Simulation summary

1. mono-Cl-terminated Si(100)-(2×1) (one Cl bonded to each dimer atom), etch step (*Si)2SiCl2 → the surface without it + SiCl2(g) (SiCl2 leaving; once the site has reacted with 1 HCl), 1.18 nm² cell: HSE06-D3(BJ)//r2SCAN+rVV10 with a ωB97M-V cluster correction (remark: r2SCAN+rVV10 missed its lab check on barriers; includes the strain of a crowded layer) activation barrier 2.61 eV, reverse barrier (from the adsorbed products) 0.34 eV, overall barrier (largest rise from any state to a later one, desorption included) 2.93 eV
2. zinc-blende InAs, Pb on the In site: r2SCAN+rVV10 with HSE06 band edges (remark: this method missed its lab check) highest stable charge 1 e, lowest stable charge 0.00 e
3. ferroelectric orthorhombic HfO₂, Ru interstitial, in the lowest form on its migration path: DFT (r2SCAN) (remark: a rival form or path lies close; the supercell may bias an open shell's anisotropy; not checked against measurements) lowest principal value of the elastic dipole (positive if it expands the crystal) (charge +1, Fermi level at the valence band top) 19.3 eV, middle principal value of the elastic dipole (positive if it expands the crystal) (charge +1, Fermi level at the valence band top) 21.9 eV, highest principal value of the elastic dipole (positive if it expands the crystal) (charge +1, Fermi level at the valence band top) 29.9 eV
4. nitrogen incorporated in place of oxygen in an amorphous oxide of In, Ga and Zn in the atomic ratio 2:1:2, at an O site originally bonded to Zn at 1.96 Å, In at 2.10 Å, In at 2.18 Å, In at 2.33 Å: HISS (remark: a learned potential made the glass; not checked against measurements, and a related check on crystals missed; one site in one model; may include the glass's own relaxation; includes a lasting rearrangement of the glass) transition level below conduction band (+1/-1) 0.70 eV, transition level above valence band (+1/-1) 2.59 eV
5. α-cristobalite SiO2(101) with 4.9 single silanols per nm², etch step (*O)3Si(OCH3) + HF(g) + H2O(g) → (*O)2SiF(OCH3) + *OH + H2O(g) (HF breaking the Si-O back bond, with H2O as the proton's relay), 1.63 nm² cell: r2SCAN+rVV10 (remark: this method missed its lab check on barriers; the product is barely a minimum) reverse barrier (from the adsorbed products) 0.02 eV
6. gas-phase insertion reaction of SiF₂ with Al(CH₃)₂Cl giving Al(SiF₂CH₃)(CH₃)Cl: ωB97X-D3(BJ) Al-C distance (reacting bond in the first reactant) 1.94 Å, Al-C Mayer bond order (reacting bond in the first reactant) 1.10, Hirshfeld charge on the Al in the first reactant 0.58 e
7. bare TiN(100), Si atom (in Cl3Si; bonded to 3 Cl, and to Ti of the surface) of reacted SiCl4 (split into Cl3Si (on Ti) and Cl (on Ti)), coverage 0.86 per nm²: r2SCAN ΔSCF on r2SCAN+rVV10 geometries (remark: not checked against measurements; other products may be lower) core-level Si 2p3/2 binding-energy shift (relative to Si bonded to 4 Cl in gaseous SiCl4, after adding the adsorbate-free surface's work function) -5.55 eV, initial-state part of the Si 2p3/2 shift (relative to Si bonded to 4 Cl in gaseous SiCl4, after adding the adsorbate-free surface's work function) -3.08 eV, final-state (screening) part of the Si 2p3/2 shift (relative to Si bonded to 4 Cl in gaseous SiCl4, after adding the adsorbate-free surface's work function) -2.47 eV
8. Zn(C₂H₅)₂ + BH₃ → ZnH(C₂H₅) + BH₂CH₂CH₃ (gas-phase ligand exchange): ωB97M-V//ωB97X-D3(BJ) (remark: not checked against measurements) reaction enthalpy at 298 K -43.0 kJ/mol, Gibbs energy of reaction at 100 °C and 1 bar -51.7 kJ/mol, Gibbs energy of reaction at 200 °C and 1 bar -54.8 kJ/mol, Gibbs energy of reaction at 300 °C and 1 bar -58.0 kJ/mol, Gibbs energy of reaction at 400 °C and 1 bar -61.3 kJ/mol
9. beta-Ga2O3 (C2/m), vacancy of Ga, charge 0, spin 1/2, on the Ga site with 4 O at a mean 1.84 Å, about C1 symmetry, nucleus: Ga with 6 O at 1.92 to 2.20 Å, 2.2 Å from the atom with the most spin: hybrid DFT (HSE06) (remark: this charge is never the stable one; the sign means little, as η is near 1) quadrupole coupling eQVzz/h of ⁶⁹Ga -19.8 MHz, field-gradient asymmetry η 1
10. isolated F⁰–Ga⁰ atom pair, lowest electronic state found, spin-unrestricted: scalar-relativistic r2SCAN expectation value of S² (0.15 Å apart) 2.00, expectation value of S² (0.2 Å apart) 2.00, expectation value of S² (0.25 Å apart) 2.01, expectation value of S² (0.3 Å apart) 0.00, expectation value of S² (0.35 Å apart) 0.00, expectation value of S² (0.4 Å apart) 0.00
11. substitutional P at a site 2.2 Å below the Rh(111) surface: rev-vdW-DF2 (remark: this method missed its lab check on pure metals) substitution energy (P taken from gaseous PH3 minus 3/2 H2, Rh returned to solid Rh) -0.67 eV, segregation energy (from the like site 4.3 Å deep, negative if this site is favored) -0.31 eV
12. isolated O⁰–Ba⁰ atom pair, lowest electronic state found, relative to the separate atoms: scalar-relativistic CCSD(T) (remark: not checked against measurements) interaction energy (0.2 Å apart) 8071.3 eV, interaction energy (0.25 Å apart) 4968.2 eV, interaction energy (0.3 Å apart) 3283.7 eV, interaction energy (0.35 Å apart) 2290.2 eV, interaction energy (0.4 Å apart) 1638.7 eV, interaction energy (0.45 Å apart) 1186.6 eV
13. an isolated pair of neutral Zn and Ir atoms, lowest electronic state found, relative to the separate atoms: scalar-relativistic LDA (remark: not checked against measurements) interaction energy (0.8 Å apart) 450.7 eV, interaction energy (0.9 Å apart) 269.4 eV
14. SiH3SiHSiH3 adsorbed on Ni/Si-terminated NiSi(111): RPBE//rev-vdW-DF2 (remark: the same calculation in rev-vdW-DF2 missed its lab check) formation energy (against SiH4(g) and H2(g)) -0.31 eV
15. atomic H adsorbed on Mo(321) precovered with 10.8 H per nm², 1.11 nm² cell: RPBE//rev-vdW-DF2 (remark: the same calculation in rev-vdW-DF2 missed its lab check on clean surfaces) formation energy (against H2(g)) -0.23 eV, change in adsorption energy from the clean surface (positive if weaker) 0.46 eV
16. H-covered Ge(110), reaction SnCl4(g) + H* → SnCl3* + HCl(g) (exchange with a surface group; the two bonds swap partners) at a surface Ge atom, 1.36 nm² cell: transition-state theory on r2SCAN+rVV10 (remark: not checked against measurements) log10 of the rate of crossing the barrier in s⁻¹ (from the gas at 1 Torr, per free site, 300 °C) -8.2, log10 of the rate of crossing the barrier in s⁻¹ (from the gas at 1 Torr, per free site, 400 °C) -6.6, log10 of the rate of crossing the barrier in s⁻¹ (from the gas at 1 Torr, per free site, 500 °C) -5.5, log10 of the rate constant of crossing the barrier in s⁻¹ (from the adsorbed state, 300 °C) 0.6, log10 of the rate constant of crossing the barrier in s⁻¹ (from the adsorbed state, 400 °C) 2.4, log10 of the rate constant of crossing the barrier in s⁻¹ (from the adsorbed state, 500 °C) 3.8
17. amorphous 5:1:3 indium-gallium-zinc oxide, Ga atom (neighbours O at 1.93, 1.93, 1.99 and 2.03 Å; H at 1.66 Å; nearest metal Zn at 3.12 Å; 1.66 Å from the defect) at an O vacancy holding two H (charge 0; as two H on metals; the missing O was bonded to 3 In and 1 Ga; nearest metals Ga at 1.9 Å, In at 2.3 Å, In at 2.3 Å, In at 2.4 Å and In at 3.5 Å): DFT (r2SCAN) (remark: such values missed their lab check; a learned potential made the glass) quadrupole coupling C_Q of ⁷¹Ga -16.3 MHz, field-gradient asymmetry η 0.66
18. B19 MoRh: RPBE (remark: not checked against measurements; the lattice has imaginary phonons at 295 K in one or more functionals) product ρλ of resistivity and mean free path (constant mean free path, along a) 6.77 ×10⁻¹⁶ Ω m², product ρλ of resistivity and mean free path (constant mean free path, along b) 5.42 ×10⁻¹⁶ Ω m², product ρλ of resistivity and mean free path (constant mean free path, along c) 7.81 ×10⁻¹⁶ Ω m², product ρλ of resistivity and mean free path (constant mean free path, averaged over directions) 6.52 ×10⁻¹⁶ Ω m²
19. a-Si₃N₄ surface at coverages of 4.3 nm⁻² for NH₂ and 4.3 nm⁻² for NH, etch step (*N)3Si(NH2) + HF(g) + HF(g) → (*N)2SiF(NH2) + *NH + HF(g) (HF breaking the Si-N back bond, with a second HF as the proton's relay), at the Si that starts bonded to N at 1.72, N at 1.75, N at 1.77 and N at 1.77 Å, whose 1.77 Å bond breaks, 1.16 nm² cell: r2SCAN+rVV10 (remark: its edge-sharing tetrahedra may be unusually reactive; one patch of a glass that a learned potential made; one site of one small amorphous model; the surface is metastable, as it has a lower form) highest occupied level of the slab (after the step, with any gaseous product gone, relative to vacuum) -4.70 eV, lowest unoccupied level of the slab (after the step, with any gaseous product gone, relative to vacuum) -0.82 eV, change in the cell's outward dipole (after the step, with any gaseous product gone, from the surface before the step) -0.14 e Å
20. H + SiCl(CH₃)₃ → HCl + Si(CH₃)₃ (abstraction, gas phase): transition-state theory with Eckart tunneling on r2SCAN-D4//ωB97X-D3(BJ) log10 of the rate constant in cm³ molecule⁻¹ s⁻¹ (100 °C, high-pressure limit) -19.0, log10 of the rate constant in cm³ molecule⁻¹ s⁻¹ (200 °C, high-pressure limit) -17.3, log10 of the rate constant in cm³ molecule⁻¹ s⁻¹ (300 °C, high-pressure limit) -16.1, log10 of the rate constant in cm³ molecule⁻¹ s⁻¹ (400 °C, high-pressure limit) -15.3
21. amorphous form of InGaZnO₄, O atom (bonded to 3 In; 3.21 Å from the defect) at an O vacancy holding one H (charge -1; as H on metal; the missing O was bonded to 3 In and 1 Zn; nearest metals Zn at 1.6 Å, In at 2.0 Å, In at 2.3 Å, In at 2.5 Å and Ga at 3.6 Å): LAK on r2SCAN geometries (remark: such values missed their lab check; a learned potential made the glass; metals trap two of the electrons, and in HSE06 such forms are almost never as stable as charge +1) quadrupole coupling C_Q of ¹⁷O 4.40 MHz
22. amorphous In-Ga-Zn oxide (In:Ga:Zn = 3:1:1), In atom (with a share of the trapped electrons; neighbours O at 2.08, 2.26, 2.30 and 2.30 Å; nearest metal Zn at 2.89 Å; 1.92 Å from the defect) at an O vacancy (charge 0; the missing O was bonded to 2 In and 1 Zn; nearest metals In at 1.7 Å, Zn at 1.8 Å, In at 1.9 Å, In at 3.3 Å and Zn at 3.3 Å): DFT (r2SCAN) (remark: a learned potential made the glass; it may ionize in a larger cell; includes a lasting rearrangement of the glass) gain of s electrons in the atom's sphere (relative to the same atom without the defect) 0.13
23. reaction AlH2(EtCp)* → AlH(EtCp)* + H* on Al/Co-terminated CoAl(110): harmonic transition-state theory on rev-vdW-DF2 (remark: this method missed its lab check on barriers) log10 of the forward rate constant in s⁻¹ (200 °C) 12.9, log10 of the forward rate constant in s⁻¹ (300 °C) 12.9, log10 of the forward rate constant in s⁻¹ (400 °C) 13.0, log10 of the backward rate constant in s⁻¹ (300 °C, per site at unit coverages) 12.5, log10 of the reaction probability per collision from the gas (300 °C) 0.0
24. cubic BAs (F4̄3m), Sb on the B site, neutral: DFT (r2SCAN) (remark: rough, as its electronic state depends on the k-points; rough, as an atom is too loosely held to be harmonic) on-site force constant of Sb (softest direction) 14.6 eV/Å², on-site force constant of Sb (intermediate direction) 16.8 eV/Å², on-site force constant of Sb (stiffest direction) 16.8 eV/Å²
25. bixbyite In2O3 (Ia-3), Zn on In's site next to a vacancy of In, charge -1, spin 1/2, on the In site with 6 O at a mean 2.18 Å and the In site with 6 O at a mean 2.19 Å, about C1 symmetry, nucleus: O with 1 O at 1.31 Å and 1 In at 2.47 Å, with the most spin: DD-PBE0 on HSE06 geometries isotropic ¹⁷O hyperfine coupling a -48.2 MHz, axial ¹⁷O hyperfine coupling b (A∥ = a + 2b) -94.5 MHz, quadrupole coupling eQVzz/h of ¹⁷O 15.5 MHz, net spin on the atom (in its Voronoi cell) 0.547 electrons
26. wurtzite AlN (P63mc), C on Al's site, charge -1, Cs symmetry, atom: the defect's C, with 3 N and 2 Al as neighbours: RPBE at r2SCAN's lattice single-atom (Einstein) wavenumber (stiffest axis, with all other atoms held) 687 cm-1
27. polar orthorhombic (Pca21) Hf0.5Zr0.5O2 with Gd on 6.25% of the cation sites and compensating vacancies on 1.56% of the O sites, stress-free, one quasi-random Hf15Zr15Gd2O63 cell: r2SCAN+rVV10 (remark: not checked against measurements) lattice constant a 5.269 Å, lattice constant b 5.058 Å, lattice constant c 5.094 Å
28. perfect crystal of fcc Cu, pulled normal to (310) at 0 K with the lateral lattice held and no shear, in its smallest cell, which allows no slip: DFT (r2SCAN) mean lateral stress (at the highest normal stress, tension positive) 17.0 GPa
29. the first transition state in the aqueous cleavage of the Si-O bond of Si(OH)3-OAl(OH)2(H2O) (a cluster model of a silicate of Al) by water, 3 further explicit waters, in pure water, associative path; at this point: Si-O forms and H transfer: B3LYP-D4/C-PCM Si-O distance (bond to the leaving group) 1.750 Å, magnitude of the imaginary frequency 145 cm-1, Si-O distance (forming bond) 2.308 Å, angle between the forming bond and the bond to the leaving group 180 degrees
30. gallium zinc oxide (amorphous, 1 Ga per 5 Zn), O atom (neighbours Zn at 1.91 Å (which has 4 O), Zn at 1.92 Å (5 O), Zn at 1.96 Å (4 O), Zn at 2.22 Å (5 O); 2.51 Å from the defect) at interstitial H (charge 0; as H on metal; nearest metals Zn at 1.8 Å, Zn at 1.8 Å, Zn at 2.7 Å, Zn at 2.9 Å and Zn at 2.9 Å): HSE06 on r2SCAN geometries (remark: a learned potential made the glass; this form is never the stable one in HSE06) isotropic ¹⁷O hyperfine coupling -14.7 MHz, principal ¹⁷O hyperfine value (smallest in size) 1.5 MHz, principal ¹⁷O hyperfine value (middle in size) 1.7 MHz, principal ¹⁷O hyperfine value (largest in size) -47.3 MHz
31. isolated O⁰–Bi⁰ atom pair, lowest electronic state found, spin-unrestricted: scalar-relativistic r2SCAN expectation value of S² (0.5 Å apart) 3.76, expectation value of S² (0.6 Å apart) 3.76, expectation value of S² (0.7 Å apart) 0.76, expectation value of S² (0.8 Å apart) 0.76, expectation value of S² (0.9 Å apart) 3.76, expectation value of S² (1 Å apart) 3.76
32. Fe-doped 2H-MoS₂ monolayer (free-standing) with Fe replacing Mo and a neighbouring adsorbed H atom: rev-vdW-DF2 most stable charge with Fermi level in mid gap 0.00 e